Within r2SCAN, the cobalt nickel zinc germanide CoNiZnGe in F-43m is found to have an ε″ (interband, 3 eV) of 12 and an ε″ (interband, 5 eV) of 8.9.

Mn8Ru intermetallic in I4/mmm was studied in r2SCAN, where its ε″ (interband, 3 eV) equals 19 and its ε″ (interband, 5 eV) equals 8.4.